Compound; Case; Functional; Remark; Calculated mean energy of the Sn s level in the gap (above the valence band edge) [eV]; Calculated bottom of the Sn s level in the gap (above the valence band edge) [eV]; Calculated top of the Sn s level in the gap (above the valence band edge) [eV]; Filling of the Sn s level in the gap [%]; Share on Sn of the Sn s level in the gap [%]
R3m InGaZnO4 with 25% of the Zn atoms replaced by Sn (3.1×10²¹ cm⁻³); crystalline, Ga and Zn in distinct layers, ordered neutral dopants, lattice constants fixed at pristine r2SCAN values, SOC neglected; TASK on r²SCAN geometries; not checked against measurements; 3.07; 2.63; 3.29; 100; 31